Simulation summary

Compound & Case & Theory & Remark & Result \\
\hline
the aqueous equilibrium [MnCl3(H2O)2]⁻ + Cl⁻ ⇌ [MnCl4]²⁻ + 2 H2O & - & LC-ωPBE-D3(BJ)/SMD//B3LYP-D4 with no outer waters & the same calculation in ωB97M-V/SMD missed its lab check; the method's mean absolute error on like measurements is 8.8 log units & log K for binding at 25 °C 7.2 \\
aqueous 1:1 reaction of [Y(H2O)8]³⁺ with the SO4²⁻ anion yielding [Y(SO4)(H2O)7]⁺ plus H2O & ligand, in any protonation state: sulfate & DLPNO-CCSD(T)/CBS//B3LYP-D4 plus ωB97M-V/SMD solvation with no outer waters & the same calculation in ωB97M-V/SMD missed its lab check; the method's mean absolute error on like measurements is 9.5 log units & log K for binding at 25 °C 12.5 \\
aqueous equilibrium [Cu(H2O)4]⁺ + SO4²⁻ ⇌ [Cu(SO4)(H2O)3]⁻ + H2O & ligand, in any protonation state: sulfate & DLPNO-CCSD(T)/CBS//B3LYP-D4 plus ωB97M-V/SMD solvation with no outer waters & the same calculation in ωB97M-V/SMD missed its lab check; the method's mean absolute error on like measurements is 9.5 log units & log K for binding at 25 °C 7.5 \\
reaction [Mn(H2O)6]²⁺ + C3H2O4²⁻ ⇌ [Mn(C3H2O4)(H2O)4] + 2 H2O in aqueous solution & ligand, in any protonation state: malonate & r²SCAN-D4/SMD//B3LYP-D4 with no outer waters & the same calculation in ωB97M-V/SMD missed its lab check; the method's mean absolute error on like measurements is 8.8 log units & log K for binding at 25 °C 13.0 \\
ligand exchange reaction [Co(NH3)(H2O)5]²⁺ + NH3 → [Co(NH3)2(H2O)4]²⁺ + H2O in water & - & ωB97M-V/SMD//B3LYP-D4 with 12 explicit outer waters & this method missed its lab check; the method's mean absolute error on like measurements is 1.8 log units & log K for binding at 25 °C 3.7; standard molar Gibbs energy of reaction at 25 °C -21.3 kJ mol⁻¹ \\
addition of NH3 to [Hg(NH3)5]²⁺ to form [Hg(NH3)6]²⁺ in aqueous solution & - & ωB97M-V/SMD//B3LYP-D4 with 12 explicit outer waters & this method missed its lab check; the method's mean absolute error on like measurements is 1.8 log units & log K for binding at 25 °C -2.0; standard molar Gibbs energy of reaction at 25 °C 11.6 kJ mol⁻¹ \\
binding of C6H4O2²⁻ to [Al(H2O)6]³⁺ in water to give [Al(C6H4O2)(H2O)4]⁺ and 2 H2O & ligand, in any protonation state: catecholate & ωB97M-V/SMD//B3LYP-D4 with 12 explicit outer waters & this method missed its lab check; the method's mean absolute error on like measurements is 1.8 log units & log K for binding at 25 °C 20.5; standard molar Gibbs energy of reaction at 25 °C -116.9 kJ mol⁻¹ \\
complexation equilibrium [NiF3(H2O)3]⁻(aq) + F⁻(aq) ⇌ [NiF4(H2O)2]²⁻(aq) + H2O & - & r²SCAN-D4/SMD//B3LYP-D4 with no outer waters & the same calculation in ωB97M-V/SMD missed its lab check; the method's mean absolute error on like measurements is 8.8 log units; a species may have a lower form & log K for binding at 25 °C 6.9 \\
solution equilibrium [Bi(H2O)8]^3+ + C3H3N2^- <=> [Bi(C3H4N2)(OH)(H2O)4]^2+ + 3 H2O with water as the solvent & ligand, in any protonation state: pyrazole & LC-ωPBE-D3(BJ)/SMD//B3LYP-D4 with no outer waters & the same calculation in ωB97M-V/SMD missed its lab check; the method's mean absolute error on like measurements is 8.8 log units & log K for binding at 25 °C 26.6 \\
displacement of one H2O from [Mg(H2O)6]²⁺(aq) by H2PO4⁻(aq) to form [Mg(H2PO4)(H2O)5]⁺(aq) & ligand, in any protonation state: phosphate & r²SCAN-D4/SMD//B3LYP-D4 with 12 explicit outer waters & the same calculation in ωB97M-V/SMD missed its lab check; the method's mean absolute error on like measurements is 1.9 log units & log K for binding at 25 °C 0.9 \\
the aqueous equilibrium [Fe(H2O)6]²⁺ + C3H4N2 ⇌ [Fe(C3H4N2)(H2O)5]²⁺ + H2O & ligand, in any protonation state: imidazole & PBE0-D3(BJ)/SMD//B3LYP-D4 with no outer waters & the same calculation in ωB97M-V/SMD missed its lab check; the method's mean absolute error on like measurements is 8.8 log units & log K for binding at 25 °C 3.3 \\
ligand exchange reaction [Zn(H2O)6]²⁺ + C7H6N2 → [Zn(C7H6N2)(H2O)5]²⁺ + H2O in water & ligand, in any protonation state: benzimidazole & r²SCAN-D4/SMD//B3LYP-D4 with no outer waters & the same calculation in ωB97M-V/SMD missed its lab check; the method's mean absolute error on like measurements is 8.8 log units & log K for binding at 25 °C 2.1 \\
complexation equilibrium [Zn(H2O)6]²⁺ + C7H5N2⁻ ⇌ [Zn(C7H6N2)(OH)(H2O)2]⁺ + 3 H2O in water & ligand, in any protonation state: benzimidazole & PBE0-D3(BJ)/SMD//B3LYP-D4 with no outer waters & the same calculation in ωB97M-V/SMD missed its lab check; the method's mean absolute error on like measurements is 8.8 log units & log K for binding at 25 °C 13.4 \\
the aqueous equilibrium [Ru(H2O)6]³⁺ + C5H10NO2S⁻ ⇌ [Ru(C5H10NO2S)(H2O)3]²⁺ + 3 H2O & ligand, in any protonation state: L-methioninate & PBE0-D3(BJ)/SMD//B3LYP-D4 with 12 explicit outer waters & the same calculation in ωB97M-V/SMD missed its lab check; the method's mean absolute error on like measurements is 2.2 log units & log K for binding at 25 °C 24.1 \\
reaction [Pb(H2O)6]²⁺ + C2H6O7P2²⁻ ⇌ [Pb(C2H6O7P2)(H2O)3] + 3 H2O in aqueous solution & ligand, in any protonation state: 1-hydroxyethane-1,1-diphosphonate & PBE0-D3(BJ)/SMD//B3LYP-D4 with no outer waters & the same calculation in ωB97M-V/SMD missed its lab check; the method's mean absolute error on like measurements is 8.8 log units & log K for binding at 25 °C 15.8 \\
complex-formation equilibrium Fe(C2O4)(H2O)4⁺ + C2O4²⁻ = Fe(C2O4)2(H2O)2⁻ + 2 H2O in aqueous medium & ligand, in any protonation state: oxalate & ωB97M-V/SMD//B3LYP-D4 with 12 explicit outer waters & this method missed its lab check; the method's mean absolute error on like measurements is 1.8 log units & log K for binding at 25 °C 9.1; standard molar Gibbs energy of reaction at 25 °C -51.9 kJ mol⁻¹ \\
the aqueous equilibrium [HfF(H2O)7]³⁺ + F⁻ ⇌ [HfF2(H2O)6]²⁺ + H2O & - & PBE0-D3(BJ)/SMD//B3LYP-D4 with no outer waters & the same calculation in ωB97M-V/SMD missed its lab check; the method's mean absolute error on like measurements is 8.8 log units & log K for binding at 25 °C 27.2 \\
complexation equilibrium [Fe(C2H5NO2)(OH)(H2O)4]²⁺ + C2H4NO2⁻ ⇌ [Fe(C2H4NO2)2(H2O)2]⁺ + 3 H2O in water & ligand, in any protonation state: glycinate & ωB97M-V/C-PCM//B3LYP-D4 with no outer waters & the same calculation in ωB97M-V/SMD missed its lab check & log K for binding at 25 °C 20.7 \\
reaction [Cu(H2O)6]²⁺ + C4H4O6²⁻ ⇌ [Cu(C4H4O6)(H2O)3] + 3 H2O in aqueous solution & ligand, in any protonation state: L-tartrate & ωB97M-V/SMD//B3LYP-D4 with no outer waters & this method missed its lab check; the method's mean absolute error on like measurements is 8.1 log units & log K for binding at 25 °C 13.5; standard molar Gibbs energy of reaction at 25 °C -77.2 kJ mol⁻¹ \\
aqueous-phase ligand substitution [Pb(H2O)6]²⁺ + F⁻ → [PbF(H2O)3]⁺ + 3 H2O & - & ωB97M-V/SMD//B3LYP-D4 with no outer waters & this method missed its lab check; the method's mean absolute error on like measurements is 8.1 log units & log K for binding at 25 °C 17.5; standard molar Gibbs energy of reaction at 25 °C -99.9 kJ mol⁻¹ \\
displacement of one H2O from aqueous [Mo(H2O)6]³⁺ by Cl⁻ to form [MoCl(H2O)5]²⁺ & - & r²SCAN-D4/SMD//B3LYP-D4 with no outer waters & the same calculation in ωB97M-V/SMD missed its lab check; the method's mean absolute error on like measurements is 8.8 log units & log K for binding at 25 °C 12.9 \\
complex-formation equilibrium Ga(C2O4)(H2O)4⁺ + C2O4²⁻ = Ga(C2O4)2(H2O)2⁻ + 2 H2O in aqueous medium & ligand, in any protonation state: oxalate & ωB97M-V/C-PCM//B3LYP-D4 with no outer waters & the same calculation in ωB97M-V/SMD missed its lab check & log K for binding at 25 °C 30.4 \\
displacement of 3 H2O from [Sn(H2O)5]²⁺(aq) by C2H8N2(aq) to form [Sn(C2H8N2)(H2O)2]²⁺(aq) & ligand, in any protonation state: ethylenediamine & ωB97M-V/SMD//B3LYP-D4 with 12 explicit outer waters & this method missed its lab check; the method's mean absolute error on like measurements is 1.8 log units; a structure keeps a stray imaginary mode & log K for binding at 25 °C 6.5; standard molar Gibbs energy of reaction at 25 °C -37.1 kJ mol⁻¹ \\
substitution of C3H3N2⁻ for H2O in aqueous [Fe(H2O)6]³⁺ to form [Fe(C3H4N2)(OH)(H2O)4]²⁺ & ligand, in any protonation state: pyrazole & r²SCAN-D4/SMD//B3LYP-D4 with 12 explicit outer waters & the same calculation in ωB97M-V/SMD missed its lab check; the method's mean absolute error on like measurements is 1.9 log units & log K for binding at 25 °C 12.6 \\
aqueous complexation equilibrium Cu(H2O)4⁺ + CH4N2O = Cu(CH4N2O)(H2O)2⁺ + 2 H2O & ligand, in any protonation state: urea & ωB97M-V/C-PCM//B3LYP-D4 with no outer waters & the same calculation in ωB97M-V/SMD missed its lab check & log K for binding at 25 °C 1.3 \\
ligand exchange reaction [Cu(H2O)6]²⁺ + C2H3N3 → [Cu(C2H3N3)(H2O)5]²⁺ + H2O in water & ligand, in any protonation state: 1,2,3-triazole & PBE0-D3(BJ)/SMD//B3LYP-D4 with 12 explicit outer waters & the same calculation in ωB97M-V/SMD missed its lab check; the method's mean absolute error on like measurements is 2.2 log units & log K for binding at 25 °C 2.8 \\
complexation equilibrium [Sn(H2O)5]²⁺ + NO3⁻ ⇌ [Sn(NO3)(H2O)3]⁺ + 2 H2O in water & ligand, in any protonation state: nitrate & LC-ωPBE-D3(BJ)/SMD//B3LYP-D4 with no outer waters & the same calculation in ωB97M-V/SMD missed its lab check; the method's mean absolute error on like measurements is 8.8 log units & log K for binding at 25 °C 3.9 \\
complexation equilibrium [In(C2H4NO2)(H2O)4]²⁺ + C2H4NO2⁻ ⇌ [In(C2H4NO2)2(H2O)2]⁺ + 2 H2O in water & ligand, in any protonation state: glycinate & r²SCAN-D4/SMD//B3LYP-D4 with 12 explicit outer waters & the same calculation in ωB97M-V/SMD missed its lab check; the method's mean absolute error on like measurements is 1.9 log units & log K for binding at 25 °C 7.1 \\
the aqueous equilibrium [Hg(H2O)6]²⁺ + CH2N5⁻ ⇌ [Hg(CH3N5)(OH)(H2O)2]⁺ + 3 H2O & ligand, in any protonation state: 5-aminotetrazolate & DLPNO-CCSD(T)/CBS//B3LYP-D4 plus ωB97M-V/SMD solvation with no outer waters & the same calculation in ωB97M-V/SMD missed its lab check; the method's mean absolute error on like measurements is 9.5 log units & log K for binding at 25 °C 18.8 \\
displacement of 3 H2O from [Pb(H2O)6]²⁺(aq) by C3H4N2(aq) to form [Pb(C3H4N2)(H2O)3]²⁺(aq) & ligand, in any protonation state: imidazole & ωB97M-V/C-PCM//B3LYP-D4 with no outer waters & the same calculation in ωB97M-V/SMD missed its lab check & log K for binding at 25 °C 2.8 \\
solution equilibrium [In(H2O)6]^3+ + C2H3O3^- <=> [In(C2H3O3)(H2O)4]^2+ + 2 H2O with water as the solvent & ligand, in any protonation state: glycolate & r²SCAN-D4/SMD//B3LYP-D4 with no outer waters & the same calculation in ωB97M-V/SMD missed its lab check; the method's mean absolute error on like measurements is 8.8 log units & log K for binding at 25 °C 9.8 \\
the aqueous equilibrium [Ga(H2O)6]³⁺ + CHO2⁻ ⇌ [Ga(CHO2)(H2O)5]²⁺ + H2O & ligand, in any protonation state: formate & r²SCAN-D4/SMD//B3LYP-D4 with no outer waters & the same calculation in ωB97M-V/SMD missed its lab check; the method's mean absolute error on like measurements is 8.8 log units & log K for binding at 25 °C 13.2 \\